Simulation summary

## monoclinic ordered MgSiP$_{1.5}$As$_{0.5}$ (C2)
PET-OMAD-S (machine-learned potential) results
formation energy: -0.38 eV/atom

## Mg3ZnO4 (C2/m)
r2SCAN results
mean lattice thermal conductivity at 300 K: 15.62 W/(m K)
mean lattice thermal conductivity at 300 K with a single isotope of each element: 16.27 W/(m K)